{"compound": "Cs₂InI₅", "space_group": "P4/mmm, tetragonal", "method": "r²SCAN", "remark": "doubtful", "hole effective mass (harmonic mean over directions) [m0]": 0.907}
{"compound": "C7H4Cl2O", "space_group": "P21", "system": "+1.5% biaxial strain in the (001) plane", "method": "HISS", "remark": "doubtful", "hole effective mass (harmonic mean over directions) [m0]": 2.925}
{"compound": "NaCu2VSe4", "space_group": "P-42m", "method": "LDA", "remark": "doubtful", "hole effective mass (harmonic mean over directions) [m0]": 0.663}
{"compound": "Mg₂Zn₃Se₂O₃", "space_group": "P1, triclinic", "method": "PBEsol", "hole effective mass (harmonic mean over directions) [m0]": 1.772}
{"compound": "MgGaSiN₃", "space_group": "Cc, monoclinic", "method": "PBEsol", "remark": "doubtful", "hole effective mass (harmonic mean over directions) [m0]": 1.307}
{"compound": "LiCd₂GaS₄", "space_group": "I-42m, tetragonal", "method": "TASK", "hole effective mass (harmonic mean over directions) [m0]": 0.616}
{"compound": "TlVF8", "space_group": "Amm2", "system": "+2% uniaxial strain along [001], other dimensions held", "method": "PBEsol", "remark": "doubtful", "hole effective mass (harmonic mean over directions) [m0]": 0.915}
{"compound": "AlInCl6", "space_group": "C2/c", "method": "r2SCAN+D3(BJ)", "hole effective mass (harmonic mean over directions) [m0]": 2.330}
{"compound": "RbHgTlCl₆", "space_group": "P312, trigonal", "system": "cell parameters taken from CsHgTlCl₆", "method": "TASK", "remark": "doubtful", "hole effective mass (harmonic mean over directions) [m0]": 6.317}
{"compound": "CsGeO6Br", "space_group": "P312", "method": "HSE06", "remark": "doubtful", "hole effective mass (harmonic mean over directions) [m0]": 5.841}
{"compound": "BiNbO4", "space_group": "Cmc21", "method": "PBEsol", "hole effective mass (harmonic mean over directions) [m0]": 1.443}
{"compound": "CaInAlSe₄", "space_group": "I-4, tetragonal", "system": "(100)-plane biaxial strain: -1%", "method": "LDA", "hole effective mass (harmonic mean over directions) [m0]": 1.124}